Calculated properties

C_i at the asymmetric 22° GB (10 -9 -1 7)/(5 -11 6 7), hcp Ru, stability rank 3 (of 101 sites, from the most stable down) by ML interatomic potential, 0.84 solute atoms per nm² of area by DFT-r2SCAN (remark: not checked against measurements) → binding energy relative to the solute's most stable bulk Ru site, negative when bound -1.74 eV